We ran HSE06 on monoclinic C$_2$Cl$_4$F$_2$ (C2/m) and found that its theoretical electronic band gap is 6.40 eV.